Calculated properties

| crystal | space group | case | functional | result |
|---|---|---|---|---|
| monoclinic Al3GaSb3As | #6 | - | WC | hole mass (harmonic mean over directions) 0.169 m_e |
| tetragonal GaIn3Sc2N6 | #99 | substitutional Cd on the Sc site (CdSc) (site 1 of 2), substituted fraction x = 1/8 | DFT (PBEsol) | theoretical gap between filled and empty levels 0.000 eV |